rev-vdW-DF2 run on PbAl2Te4 (I422) (remark: without LO-TO splitting) finished: highest zone-center phonon = 338 cm-1